First-principles data

formula, space group, case, theory, result
Cs2CuKRb2Sb2, "R-3m, no. 166", -2% (10-10) biaxial strain, GGA-PBEsol, mean electron effective mass 0.19 m_e
Al2SeS, R3m, -, DFT-LDA, volume 22.4 Å³/atom
BeAg2SiTe4, I-42m, -, r2SCAN meta-GGA, formation energy -0.14 eV/atom
KClF6, R-3m, -0.8% biaxial strain in the (11-20) plane, DSH, calculated smallest direct gap 7.102 eV